First-principles data

At the DFT (LDA) level, cubic boron phosphide (uniaxial [001] strain of -2.4%) shows a theoretical E$_{g}$ of 0.72 eV. As measured, unstrained BP (F-43m) has a band gap of 2.0 eV (298 K).
According to PBEsol+DMFT, hafnium titanium vanadium silicide (HfTiVSi$_{6}$) (Cm) has a theoretical E$_{g}$ of 0.00 eV.